Calculated properties

With r2SCAN+rVV10, we obtain for Pr12Si5Se28 in P1 (remark: 4f moments left out) a net magnetization of 0.00 μ_B/atom.

With r2SCAN, we obtain for Zr7RuPd16Ga8 in Fm-3m a net magnetization of 0.05 μ_B/atom.

With r2SCANh, we obtain for ZnAlPS in R3m a net magnetization of 0.00 μ_B/atom.

With r2SCAN, we obtain for Y4Pt3Ga in Pm a net magnetization of 0.00 μ_B/atom.

With r2SCAN, we obtain for Ti3Se4 in C2/m (remark: the magnetic order is undecided) a net magnetization of 0.00 μ_B/atom.

Calculations on FePtSb4 in P21/c with r2SCAN yield a net magnetization of 0.00 μ_B/atom.

With r2SCAN, we obtain for Mg2GeSe4 in Pnma a net magnetization of 0.00 μ_B/atom.

With r2SCANh, we obtain for Y2TlTe in Cmcm a net magnetization of 0.00 μ_B/atom.

With r2SCAN+U, we obtain for Sr16CuCr7Sb8O48 in I4/m (remark: the magnetic order is undecided) a net magnetization of 0.24 μ_B/atom.

With r2SCAN, we obtain for ThFe4Al8 in I4/mmm a net magnetization of 0.00 μ_B/atom.

Calculations on Sc8VN6 in R-3 with r2SCAN+rVV10 yield a net magnetization of 0.00 μ_B/atom.

Calculations on Ca2Rh2Sb in C2/c with r2SCAN yield a net magnetization of 0.00 μ_B/atom.